First-principles data

Calculations on a Si_N center in NNa₅O₄W (Cmc2₁) (1 out of 4) with r²SCAN yield an a-axis lattice constant of 9.815 Å, a lattice parameter b of 5.969 Å, a c-axis length of 10.59 Å, a mean nearest-neighbor distance dNN of the dopant site of 2.352 Å and a lattice volume change on a per-atom basis of 4.155 %.
With r²SCAN, we obtain for a Cl_Se center in Pb₄SSeTe₂ (R3̄m) (1 out of 4) an a-axis lattice constant of 4.487 Å, a c-axis length of 43.21 Å, an average distance from the dopant site to its 6 nearest neighbors of 3.185 Å and a lattice volume change on a per-atom basis of 0.365 %.
Calculations on AuNiY (P2₁/c) with r²SCAN yield an a-axis lattice constant of 6.093 Å, a lattice parameter b of 5.310 Å, a c-axis length of 7.438 Å, a mass per unit volume of 10.23 g/cm3, a mean nearest-neighbor separation of 2.573 Å and an interaxial angle β in the conventional cell of 111.6 °.
Calculations on an Ir_Ga center in IGZO (R3m) (1 out of 4) with r²SCAN yield an a-axis lattice constant of 3.344 Å, a c-axis length of 25.76 Å, an average distance from the dopant site to its 5 nearest neighbors of 2.043 Å and a lattice volume change on a per-atom basis of 2.016 %.
With GGA-PBEsol, we obtain for Hf substituting for U in U3O8 (P-62m) (11.1% Hf) an a-axis lattice constant of 6.701 Å, a c-axis length of 4.101 Å, an average distance from the dopant site to its 6 nearest neighbors of 2.126 Å and a lattice volume change on a per-atom basis of -1.626 %.
With r2SCAN+D3(BJ), we obtain for a Ge_Sb center (next to 3 S and 3 Te) in S₂Sb₂Te (R3m) (1 out of 14) (remark: doubtful: the cells may differ in a second way, such as a distortion that only some of them made, so their differences needn't come from the stated change) an a-axis lattice constant of 4.110 Å, a c-axis length of 28.33 Å, an average distance from the dopant site to its 6 nearest neighbors of 3.010 Å and a lattice volume change on a per-atom basis of 3.264 %.
With r²SCAN, we obtain for BCCuY (P4/nmm) an a-axis lattice constant of 3.574 Å, a c-axis length of 7.891 Å, a mass per unit volume of 5.776 g/cm3, a mean nearest-neighbor separation of 1.890 Å and a shortest interatomic distance of 1.451 Å.
Calculations on an I_Cl center (site 1 of 2) in Ag₂Cl₆PbSn (R3) (1 out of 24) with GGA-PBEsol yield an a-axis lattice constant of 7.127 Å, a c-axis length of 18.46 Å, an average distance from the dopant site to its 4 nearest neighbors of 3.006 Å and a lattice volume change on a per-atom basis of 1.544 %.
Calculations on a Lu_Ca center in CaHfO₅Si (C2/c) (Lu doping level: 25%) with r²SCAN yield an a-axis lattice constant of 6.745 Å, a lattice parameter b of 8.854 Å, a c-axis length of 7.377 Å, an average distance from the dopant site to its 5 nearest neighbors of 2.320 Å and a lattice volume change on a per-atom basis of -0.349 %.
Calculations on a Cu_Cd center (site 3 of 3) in CdHgTe₂ (P3m1) (1 out of 9) with r²SCAN yield an a-axis lattice constant of 4.598 Å, a c-axis length of 22.72 Å, an average distance from the dopant site to its 4 nearest neighbors of 2.595 Å and a lattice volume change on a per-atom basis of -2.078 %.
Calculations on TaTe₅ (Cmcm) with r2SCAN+D3(BJ) yield an a-axis lattice constant of 3.784 Å, a lattice parameter b of 14.25 Å and a c-axis length of 13.94 Å.
With r²SCAN, we obtain for a Bi_Se center (next to 3 Sn) in a sheet of Se₈Sn₃Te (1 out of 24) an a-axis lattice constant of 7.753 Å, a vertical height h between the lowest and highest atoms of 3.548 Å, an average distance from the dopant site to its 3 nearest neighbors of 2.942 Å and an areal strain based on area per atom of 0.565 %.
With r²SCAN, we obtain for AgBaInMg₂ (I4mm) an a-axis lattice constant of 4.723 Å and a c-axis length of 12.73 Å.
Calculations on a P_Se center in Sb₃SeZr₅ (P6₃/mcm) (1 out of 4) with r²SCAN yield an a-axis lattice constant of 8.532 Å, a c-axis length of 6.128 Å, an average distance from the dopant site to its 6 nearest neighbors of 2.600 Å and a lattice volume change on a per-atom basis of -0.403 %.
With r²SCAN, we obtain for a Cd_Zn center (next to 2 Au, 6 Mg and 2 Zn) in Au₂Mg₃Zn₄ (C2/m) (1 out of 16) an a-axis lattice constant of 12.99 Å, a lattice parameter b of 4.357 Å, a c-axis length of 5.763 Å, an average distance from the dopant site to its 10 nearest neighbors of 2.946 Å and a lattice volume change on a per-atom basis of -1.357 %.
Calculations on Ge₄La₃Pt₂ (C2/m) with r²SCAN yield an a-axis lattice constant of 11.47 Å, a lattice parameter b of 4.344 Å, a c-axis length of 8.571 Å and an interaxial angle β in the conventional cell of 100.7 °.